Calculated properties

Nb6Ta in I4/mmm, +0.8% biaxial strain parallel to (001) by SG4 → D(E) averaged from about 0.2 eV below to about 0.2 eV above EF 1.560 states/eV per atom
AsBa2Cu2F2Sb in P4mm by PBEsol+U → D(E) averaged from about 0.2 eV below to about 0.2 eV above EF 0.359 states/eV per atom
Ge2SnTe4 in C2/m, -0.8% biaxial strain in the (001) plane by DFT-LDA → D(E) averaged from about 0.2 eV below to about 0.2 eV above EF 0.415 states/eV per atom
NiSi4Ta2Ti in Pmm2, P = 3 GPa by DFT (r2SCAN) (remark: doubtful: it relaxed to a cell whose proportions differ from the given one's by over 8%) → D(E) averaged from about 0.2 eV below to about 0.2 eV above EF 0.427 states/eV per atom
Hf2GaN in R-3m by vdW-DF3-opt1 → D(E) averaged from about 0.2 eV below to about 0.2 eV above EF 0.363 states/eV per atom, average Fermi velocity 5.093 10⁵ m/s
AgCuGa2W4 in Pm, +1.5% biaxial strain parallel to (001) by optPBE-vdW → D(E) averaged from about 0.2 eV below to about 0.2 eV above EF 0.445 states/eV per atom
AsCCr4Mn2 in P-3m1 by DFT (r2SCAN) → D(E) averaged from about 0.2 eV below to about 0.2 eV above EF 0.877 states/eV per atom, Voigt–Reuss–Hill shear modulus 81.00 GPa, E_VRH 214.1 GPa, single-crystal elastic constant C11 314.0 GPa, single-crystal elastic constant C12 109.1 GPa, single-crystal elastic constant C13 143.9 GPa
MgPb2S5Sn2 in R-3m by DFT (PBEsol) → D(E) averaged from about 0.2 eV below to about 0.2 eV above EF 0.028 states/eV per atom